{"formula": "CoRuCu", "sg": "I4mm", "xc": "DFT (PBE)", "formation energy per atom [eV/atom]": 0.22}